compound	symmetry	theory	result
V₈Pd	I4/mmm	vdW-DF2	electronic density of states near the Fermi level (within about 0.4 eV) 1.172 states/eV per atom
V3Se	Pm-3n	HSE	ΔEf -0.40 eV per atom